At the MS0 level, BeO in P4_2/mnm, no. 136 (uniaxial strain ε = +2% along [110]) shows an energy relative to the unstrained cell of 3.024 meV/atom and a uniaxial stress, positive in tension of 7.215 GPa.
According to r2SCAN, SrPdAs in I4_1md, no. 109 has a density of 6.363 g/cm³, a mean distance to the nearest neighbour of 2.759 Å and a mean distance from Pd to its 3 nearest neighbours of 2.500 Å.
At the r2SCAN+rVV10 level, Ga7AlS8 in P3m1, no. 156 (uniaxial strain ε = -0.5% along [11-20]) shows an energy relative to the unstrained cell of 0.194 meV/atom and a uniaxial stress, positive in tension of -0.576 GPa.
According to LDA, ZrTe in I4_1md, no. 109 has a lowest optical phonon at the zone centre (negative if imaginary) of 109.6 cm⁻¹.